First-principles data

PET-OMat-S (machine-learned potential) gives BiTlF6 (space group Fm-3m) (+2.4% uniaxial strain along [001], other dimensions held) a ΔE vs. the undeformed cell of 6.085 meV atom⁻¹ and a uniaxial stress (tension positive) of 3.510 GPa. SevenNet-0 (machine-learned potential) gives BaAg2MnS4 (space group I222) (+1.5% shear strain between [001] and [100]) (remark: doubtful: it relaxed to a cell whose proportions differ from the given one's by over 8%) a ΔE vs. the undeformed cell of 0.158 meV atom⁻¹ and a shear component of the stress tensor of 0.146 GPa. PET-OMAD-S (machine-learned potential) gives cubic La$_{2}$Sn$_{2}$O$_{7}$ (space group #227) (uniaxial [110] strain of +1.5%) a ΔE vs. the undeformed cell of 1.681 meV atom⁻¹ and a uniaxial stress (tension positive) of 2.452 GPa. r2SCAN gives antifluorite Mg$_{2}$C (uniaxial [111] strain of +1%) a ΔE vs. the undeformed cell of 0.611 meV atom⁻¹ and a uniaxial stress (tension positive) of 1.478 GPa. rVV10 predicts that monoclinic C$_{2}$I$_{4}$O$_{2}$Pt$_{2}$ (space group #15) (-2.25% isotropic strain within the (001) plane) has a ΔE vs. the undeformed cell of 1.032 meV atom⁻¹ and an average of the two in-plane principal stresses (tension taken as positive) of -0.246 GPa. PBEsol predicts that orthorhombic Sr$_{2}$Ta$_{2}$O$_{7}$ (space group #36) (uniaxial [010] strain of -0.75%) has a ΔE vs. the undeformed cell of 0.448 meV atom⁻¹ and a uniaxial stress (tension positive) of -1.074 GPa. rigid-ion Morse (force field) gives trigonal Mg$_{2}$SiO$_{4}$ (space group #164) (-2.4% isotropic strain within the (0001) plane) a ΔE vs. the undeformed cell of 8.698 meV atom⁻¹ and an average of the two in-plane principal stresses (tension taken as positive) of -5.702 GPa. MACE-MPA-0 (machine-learned potential) gives tetragonal Pd$_{7}$Al (space group #139) (+0.8% isotropic strain within the (001) plane) a ΔE vs. the undeformed cell of 0.628 meV atom⁻¹ and an average of the two in-plane principal stresses (tension taken as positive) of 0.802 GPa. MACE-MPA-0 (machine-learned potential) predicts that hexagonal W$_{2}$AlC (space group #194) (applied [11$\bar{2}$0]–[0001] shear of +2.25%) has a ΔE vs. the undeformed cell of 2.721 meV atom⁻¹ and a shear component of the stress tensor of 2.908 GPa. HSE06 predicts that monoclinic Mg$_{4}$La$_{4}$N$_{4}$SO$_{3}$ (space group #8) (+4.5% biaxial strain parallel to (001), zero out-of-plane strain) (remark: doubtful: two programs disagree under PBEsol) has a ΔE vs. the undeformed cell of 38.14 meV atom⁻¹. r2SCAN predicts that trigonal SnCd$_{3}$STe$_{3}$ (space group #156) (+1.6% isotropic strain within the (11$\bar{2}$0) plane) has a ΔE vs. the undeformed cell of 2.226 meV atom⁻¹ and an average of the two in-plane principal stresses (tension taken as positive) of 0.730 GPa. PBEsol predicts that cubic Li$_{2}$RhGa (space group #216) (+2.4% isotropic strain within the (001) plane) (remark: doubtful) has a ΔE vs. the undeformed cell of 4.991 meV atom⁻¹. vdW-DF gives orthorhombic BaSr$_{3}$O$_{8}$ (space group #69) (uniaxial [001] strain of -1%) a ΔE vs. the undeformed cell of 0.902 meV atom⁻¹ and a uniaxial stress (tension positive) of -1.738 GPa. PET-OMAD-S (machine-learned potential) predicts that orthorhombic MoOs$_{3}$ (space group #59) (+1.5% isotropic strain within the (100) plane) has a ΔE vs. the undeformed cell of 13.75 meV atom⁻¹ and an average of the two in-plane principal stresses (tension taken as positive) of 9.503 GPa. PBEsol predicts that rhombohedral Ca$_{6}$MoWO$_{12}$ (space group #148) (+3% axial strain along [11$\bar{2}$0] at fixed cross-section) has a ΔE vs. the undeformed cell of 6.869 meV atom⁻¹ and a uniaxial stress (tension positive) of 5.609 GPa. SevenNet-l3i5 (machine-learned potential) predicts that trigonal Fe$_{2}$Si (space group #164) (uniaxial [0001] strain of +1.6%) has a ΔE vs. the undeformed cell of 2.641 meV atom⁻¹ and a uniaxial stress (tension positive) of 4.793 GPa. PET-OMat-S (machine-learned potential) predicts that trigonal Fe$_{3}$Ir$_{2}$Ni$_{5}$ (space group #156) (uniaxial [0001] strain of -1.5%) has a ΔE vs. the undeformed cell of 2.409 meV atom⁻¹ and a uniaxial stress (tension positive) of -4.220 GPa. PET-OMAD-S (machine-learned potential) gives orthorhombic Pb$_{4}$SSe$_{2}$Te (space group #22) (+1.5% isotropic strain within the (110) plane) a ΔE vs. the undeformed cell of 3.234 meV atom⁻¹ and an average of the two in-plane principal stresses (tension taken as positive) of 1.159 GPa. PET-OMat-S (machine-learned potential) gives monoclinic Zr$_{2}$FeSi$_{2}$ (space group #12) (uniaxial [001] strain of -1%) a ΔE vs. the undeformed cell of 1.054 meV atom⁻¹ and a uniaxial stress (tension positive) of -2.142 GPa. MACE-MPA-0 (machine-learned potential) gives monoclinic Ta$_{2}$NiAs (space group #11) (+2% biaxial strain parallel to (100), zero out-of-plane strain) a ΔE vs. the undeformed cell of 18.70 meV atom⁻¹ and an average of the two in-plane principal stresses (tension taken as positive) of 9.245 GPa. MACE-MPA-0 (machine-learned potential) gives hexagonal BaFe$_{4}$O$_{7}$ (space group #176) (uniaxial [1$\bar{1}$00] strain of +0.75%) (remark: not the ground state) a ΔE vs. the undeformed cell of 0.296 meV atom⁻¹ and a uniaxial stress (tension positive) of 0.910 GPa. r2SCAN gives β-MoSi$_{2}$ (-0.8% isotropic strain within the (10$\bar{1}$0) plane) a ΔE vs. the undeformed cell of 2.937 meV atom⁻¹ and an average of the two in-plane principal stresses (tension taken as positive) of -4.343 GPa. Tersoff (force field) predicts that 8H-SiC (applied [11$\bar{2}$0]–[1$\bar{1}$00] shear of +5.4%) has a ΔE vs. the undeformed cell of 16.93 meV atom⁻¹ and a shear component of the stress tensor of 9.653 GPa. r2SCAN predicts that In2Ga3N5 (space group R3m) (+1% uniaxial strain along [11-20]) has a ΔE vs. the undeformed cell of 0.803 meV atom⁻¹ and a uniaxial stress (tension positive) of 2.053 GPa. PBEsol predicts that monoclinic Ba$_{2}$Si$_{3}$O$_{8}$ (space group #4) (-0.75% isotropic strain within the (001) plane) has a ΔE vs. the undeformed cell of 0.543 meV atom⁻¹ and an average of the two in-plane principal stresses (tension taken as positive) of -0.756 GPa. PET-OMat-S (machine-learned potential) predicts that monoclinic W$_{2}$S$_{3}$ (space group #11) (+0.5% isotropic strain within the (001) plane) has a ΔE vs. the undeformed cell of 0.484 meV atom⁻¹ and an average of the two in-plane principal stresses (tension taken as positive) of 0.948 GPa. PBEsol gives Sc2In2P3F3 (space group C2) (-3% uniaxial strain along [010]) a ΔE vs. the undeformed cell of 1.847 meV atom⁻¹, a uniaxial stress (tension positive) of -0.891 GPa and a m$_{h}$* (harmonic average over directions) of 1.452 m_0. r2SCAN predicts that monoclinic Sn$_{2}$Sb$_{2}$Te$_{3}$S$_{2}$ (space group #8) (-4.5% isotropic strain within the (100) plane) has a ΔE vs. the undeformed cell of 33.95 meV atom⁻¹ and an average of the two in-plane principal stresses (tension taken as positive) of -4.427 GPa. r2SCAN predicts that UAl2 (space group Fd-3m) (+2% uniaxial strain along [001]) (remark: doubtful) has a ΔE vs. the undeformed cell of 3.841 meV atom⁻¹ and a uniaxial stress (tension positive) of 3.275 GPa. SevenNet-l3i5 (machine-learned potential) predicts that NiCo6Ge (space group P-6m2) (+1.5% biaxial strain in the (0001) plane) has a ΔE vs. the undeformed cell of 5.397 meV atom⁻¹ and an average of the two in-plane principal stresses (tension taken as positive) of 5.047 GPa. MACE-MPA-0 (machine-learned potential) predicts that monoclinic CdMnS$_{2}$ (space group #8) (+0.5% isotropic strain within the (100) plane) has a ΔE vs. the undeformed cell of 0.294 meV atom⁻¹ and an average of the two in-plane principal stresses (tension taken as positive) of 0.388 GPa. PET-MAD-S 1.6 (machine-learned potential) predicts that orthorhombic CaTi$_{2}$O$_{4}$ (space group #63) (+1% isotropic strain within the (001) plane) has a ΔE vs. the undeformed cell of 2.099 meV atom⁻¹ and an average of the two in-plane principal stresses (tension taken as positive) of 3.150 GPa.